r2SCAN with HSE06 band edges gives a Sc substitutional on Ga (ScGa) in beta-gallium(III) oxide (on the 4i site with 6 O neighbours at a mean 2.00 Å, in the growth that favours it most, with chemical potentials relative to the elements of -4.61 eV for Sc and -0.17 eV for Ga) (remark: not checked against measurements) a formation energy with Fermi level at valence band top (charge 0) of 0.28 eV and a formation energy with Fermi level in mid gap of 0.28 eV.
HSE06 gives F_O in amorphous In-Ga-Zn-O (In:Ga:Zn = 5:1:6) (mean over 4 sites with 2 In + 1 Zn around the defect's anion, Fermi level at the conduction band minimum, against ½F2 and ½O2) (remark: a learned potential made the glass; not checked against measurements; some sites trap no further electrons; some of its traps are shallow in r2SCAN, and may ionise in a larger cell) a formation energy (charge -1) of 0.82 eV.
transition-state theory on rev-vdW-DF2//r2SCAN+rVV10 predicts that the reaction Mo(cht)(CO)3 → Mo(cht)(CO)2* + CO* (Mo(cht)(CO)3 = tricarbonyl(cycloheptatriene)molybdenum) at a full inhibitor layer of bis(dimethylamino)dimethylsilane (bound by SiMe2(NMe2)2 → SiC6H17N2* + ½ H2; 2.0 per nm²) on bare molybdenum(110) (1.54 nm² cell, gas at 10 Pa) (remark: not checked against measurements; from a constrained structure, not a true saddle; the inhibitors move aside, over an unknown barrier; the rate leaves out the wait in a deeper state, so may be far too fast; the top may be a constrained point on the way into the layer; with estimated vibrations) has a log10 of the net rate per site in s⁻¹, ignoring competing reactions (150 °C) of -9.7, a log10 of the net rate per site in s⁻¹, ignoring competing reactions (250 °C) of -8.6 and a log10 of the net rate per site in s⁻¹, ignoring competing reactions (350 °C) of -7.7.
r2SCAN on r2SCAN+rVV10 geometries gives reacted Si(nPr)Cl3 (split into C3H7Cl2Si (on Ru) and Cl (on Ru)) on clean (0001) surface of ruthenium (coverage 0.99 per nm²) (remark: other products may be lower) a work function with the adsorbate of 4.45 eV.
r2SCAN predicts that an interstitial N2 molecule in a-InGaO with In:Ga = 2:1 (charge 0, as an N2 molecule, with N bonded to no metal, and N bonded to In at 2.35 Å) (remark: a learned potential made the glass) has a N-N bond length of 1.098 Å, a highest harmonic wavenumber of the defect's atoms, with the host held of 2337 cm-1 and a mean Bader charge of that N of -0.06 e.
r2SCAN+rVV10 gives the reaction O-H* + (O)2MoCl3* → (O)3MoCl2* + HCl (later ligand exchange; following O-H* + MoCl5 → O-MoCl4* + HCl and then O-H* + O-MoCl4* → (O)2MoCl3* + HCl; the grafted Mo is bonded to two O of the surface) on amorphous SiO2 with 4.1 OH/nm² (1.45 nm² cell) (remark: one patch of a glass that a learned potential made) a Bader charge of the reacting Mo atom at the transition state of 2.40 e and a Bader charge of the reacting Cl atom at the transition state of -0.49 e.
r2SCAN with spin–orbit coupling + Boltzmann transport with a constant relaxation time predicts that La3Ga in Pm-3m, cubic (r2SCAN structure) (remark: the same calculation in r2SCAN missed its lab check on Hall coefficients for a constant mean free path; the lattice has imaginary phonons at 295 K in one or more functionals) has an ordinary weak-field Hall coefficient at 295 K (negative if electron-like) of -0.971 ×10⁻¹⁰ m³/C.
ωB97M-V//r2SCAN+rVV10 gives the reaction In(CH3)2* → InCH3* + CH3* (decomposition of an adsorbed fragment; the group's CH3 moves to a surface Ga atom that is three or more bonds from its site, and its In atom bonds to a surface N atom that is two bonds from its site) at two bonded surface atoms (Ga-H and N-In(CH3)2) on otherwise bare GaN(10-10) (1.32 nm² cell) (remark: not checked against measurements; the surface rearranged as it relaxed) a reaction energy of -0.19 eV and a reaction energy (to the product, at the best site found) of -0.64 eV.
ωB97M-V//ωB97X-D3(BJ) predicts that the gas-phase dissociation GeF2⁻ → GeF⁻ + F (remark: not checked against measurements) has a dissociation energy at 0 K of 5.44 eV.
transition-state theory on HSE06-D3(BJ)//r2SCAN+rVV10 gives MoCl5 adsorbed on a full inhibitor layer of CF3COOH (bound by CF3COOH + NH2* → C2O2F3* + NH3; 3.4 per nm²), less one molecule per cell, on a-Si3N4 surface bearing 4.3 NH2 groups and 4.3 NH groups per nm² (1.16 nm² cell) (remark: not checked against measurements; one patch of a glass that a learned potential made; the slab has a lower form; with estimated vibrations) a Arrhenius activation energy of molecular desorption (400 °C) of 1.13 eV, a log10 of the rate constant of molecular desorption in s⁻¹ (250 °C) of 7.1, a log10 of the rate constant of molecular desorption in s⁻¹ (400 °C) of 9.6 and a log10 of the rate constant of molecular desorption in s⁻¹ (550 °C) of 11.1.
PBEsol on HSE06 geometries gives the model's 11 Ga atoms bonded to five O in the amorphous InGa3Zn2O8 in a stack of amorphous Al2O3 on amorphous InGa3Zn2O8 (remark: atoms' shifts narrowly missed their lab check; one small model of the interface) a mean initial-state Ga 2p binding-energy shift (relative to the mean line inside the amorphous InGa3Zn2O8) of -0.07 eV, a lowest initial-state Ga 2p binding-energy shift (relative to the mean line inside the amorphous InGa3Zn2O8) of -0.26 eV and a highest initial-state Ga 2p binding-energy shift (relative to the mean line inside the amorphous InGa3Zn2O8) of 0.31 eV.
r2SCAN predicts that an O atom (bonded to 4 In; 3.85 Å from the defect) at interstitial H (charge -1; as a hydroxyl; nearest metals In at 2.5 Å, In at 2.5 Å, In at 2.6 Å, In at 2.8 Å and In at 2.8 Å) in am-In2O3 (remark: not checked against measurements; a learned potential made the glass; it may ionize in a larger cell; metals trap two of the electrons, and in HSE06 such forms are almost never as stable as charge +1; includes a lasting rearrangement of the glass; without the cell's charged background, about 0.2 eV higher per unit of positive charge; with the core hole its sign may differ) has an initial-state O 1s binding-energy shift (relative to its element's mean in the defect-free film) of 0.32 eV and an initial-state O 1s binding-energy shift (relative to the same atom without the defect) of 0.11 eV.
DD-r2SCAN + one-dimensional multiphonon theory with HSE06 coupling gives an Au substitutional on Ga (AuGa) in IGZO in P2/m, monoclinic (with its cations ordered, net spin 0 μB at charge 0 and 1 μB at charge -1) (remark: other routes probably dominate; such values missed their lab check badly, and real capture can be far faster) a direct multiphonon capture cross-section at 300 K (hole capture at charge -1) of 7.1e-24 cm².
HISS + transition-state theory with a kT/h prefactor gives the oxygen vacancy near the interface between Al2O3 and Ga-terminated GaAs(001) (1.1 Å into the amorphous Al2O3 from interface 1, the upper cation-terminated (001) face of GaAs against Al2O3, total charge +1, reaction: H in the O vacancy → the vacancy + H on a nearby anion) (remark: one path at one site in one model; not checked against measurements) a log10 of the zero-point-corrected forward rate per second (at 125 °C) of -5.4, a log10 of the zero-point-corrected forward rate per second (at 400 °C) of 2.3, a log10 of the zero-point-corrected reverse rate per second (at 125 °C) of 6.4 and a log10 of the zero-point-corrected reverse rate per second (at 400 °C) of 9.3.
PBEsol predicts that Li-Hf co-doped wurtzite AlN with 4.17% Li and 8.33% Hf on the cation sites (stress-free, one quasi-random Al42Hf4Li2N48 cell) (remark: not checked against measurements) has a lattice constant a of 3.160 Å and a lattice constant c of 5.003 Å.
RPBE at r2SCAN's lattice gives the O self-interstitial (O(i)) in alpha-aluminum oxide in R-3c, rhombohedral (charge 0, C2 symmetry) a bond length O-O (at the defect) of 1.479 Å.
r2SCAN + defect scattering theory predicts that a C substitutional on Si (CSi) in hafnium monosilicide in Pnma, orthorhombic (remark: not checked against measurements; only the initial slope, as a whole at.% may add far less; spin-orbit coupling would change it) has a residual resistivity in the dilute limit (averaged over directions) of 15.5 μΩ cm per at.%, a residual resistivity in the dilute limit (along a) of 15.8 μΩ cm per at.%, a residual resistivity in the dilute limit (along b) of 12.9 μΩ cm per at.% and a residual resistivity in the dilute limit (along c) of 17.7 μΩ cm per at.%.
r2SCAN with HSE06 band edges gives the Mn interstitial (Mn(i)) in magnesium oxide (remark: a lower state may be missing; less sure for a partly filled d or f shell; the host's gap may be too narrow) a transition level above valence band (+2/+1) of 3.19 eV, a transition level below conduction band (+2/+1) of 3.35 eV, a transition level above valence band (+1/0) of 5.58 eV and a transition level below conduction band (+1/0) of 0.96 eV.
rev-vdW-DF2 gives an ordered monolayer of C6H6O (R-OH → RO* + H*, R = phenyl, H* on a surface anion) on clean Cu2O(111) surface (4.84 molecules per nm², 3 per cell) (remark: not checked against measurements; a non-stoichiometric surface may be more stable; not every molecule is bonded to the surface; protons moved, so the layer isn't quite the equation's product; includes a rearrangement of the surface) a reaction energy per molecule (from the uncoated surface and the gas, negative if favourable) of -1.20 eV and a reaction energy per area (from the uncoated surface and the gas, negative if favourable) of -5.8 eV/nm².
ωB97M-V//ωB97X-D3(BJ) gives the gas-phase reaction SiH2ClBr⁻ → SiH2Br⁻ + Cl (remark: not checked against measurements) a dissociation energy at 0 K of 3.12 eV.
rev-vdW-DF2 gives gaseous IrF5, the monomer of Ir4F20 (from the crystal with space group P21/c, 2 formula units per primitive cell, hypothetical packing copied from the Rh analogue) a dipole moment of 1.01 D and a lowest harmonic wavenumber of 54 cm-1.
PBEsol (partly with r2SCAN force constants) + T-matrix and Boltzmann transport predicts that V on Si's site in 4H-SiC in P63mc (4H polytype, quasi-cubic (k) Si site, charge -1, 2 unpaired electrons, no free-carrier scattering, 1e20 defects/cm³, averaged over directions) (remark: the same calculation in r2SCAN missed its lab check on dopants that give free carriers; the defect's scattering is probably a little low; leaves out scattering by the defect's spin or reorientation; from a small supercell, whose images affect the defect strongly; sensitive to a small gap between the defect's levels) has a lattice thermal conductivity at 300 K (with only the defect's force-constant change) of 244 W/(m K).
r2SCAN+rVV10 gives the reaction SiH4(g) → SiH3* + H* (dissociative adsorption; SiH3 goes to the Sn atom and H to the Ge atom) at the two atoms of one dimer (bare Ge and bare Sn) on clean Ge(001)-(2×1) (2.56 nm² cell) a zero-point correction to the adsorption energy before reaction of 0.03 eV.
LC-ωPBE-D3(BJ)/SMD//B3LYP-D4 predicts that the aqueous-phase reaction between CH3C(O)OOH and SiF3(SnH3) forming CH3COOH and SiF3(OSnH3) (undissociated molecules at 1 mol/L in pure water, no explicit solvent) (remark: checked against only a few measurements) has a Gibbs energy of reaction at 25 °C of -473.0 kJ/mol.